First-principles data

compound, symmetry, system, theory, remark, work function φ [eV]
Ti2NbCN2, Imm2, "(010) surface, 6.4 Å film", DFT (PBEsol), -, 3.24
ScTaGe₄, #22, "(110)-oriented surface, 6.7 Å film", DFT (PBE), -, 4.40
CsCl-type HfRu, -, "(110)-oriented surface, 11.3 Å film", vdW-DF-cx, -, 4.07
TaSe2, -, sheet, DFT (PBE), -, 5.36
PbBi, #123, "(110)-oriented surface, 12.5 Å film", r²SCAN+SOC, -, 3.83
CuO, -, "(101) film, about 8 Å thick", AM05, -, 5.55
IrCo₂, #71, "(100)-oriented surface, 5.1 Å film", DFT (PBE), doubtful, 4.67
Zr₃C₂, #167, "(0001)-oriented surface, 10.7 Å film", DFT (PBEsol), -, 4.38
FeB-type HfSi, #62, "(100)-oriented surface, 10.2 Å film", DFT (PBEsol), -, 2.85
TaNb₂N₃, #187, "(112̄0)-oriented surface, 8.8 Å film", r2SCAN meta-GGA, -, 4.29
rock salt LuSe, -, "(110)-oriented surface, 15.9 Å film", DFT (PBE), -, 3.39
GeSb, Fm-3m, "(001) surface, 5.7 Å film", DFT (PBEsol), -, 4.57
RhAl, -, "(110) film, about 8 Å thick, with Ti for the outermost Al", DFT (PBE), -, 4.63
ZrWC2, P-6m2, "(11-20) surface, 7.6 Å film", DFT (PBEsol), -, 3.45
Al₂Cu, -, "(100) film, about 9 Å thick, with Co for the outermost Al", DFT (PBE), -, 4.72
FeCo₂Pt₃, #12, "(010)-oriented surface, 5.7 Å film", WC, -, 4.90